gaseous CNMe, name: methyl isocyanide | ωB97X-D3(BJ) | Hirshfeld partial atomic charge on the carbon without a bonded hydrogen neighbour: -0.10 e | Hirshfeld charge of the nitrogen atom: -0.12 e | q_Hirshfeld(CH3 group): 0.21 e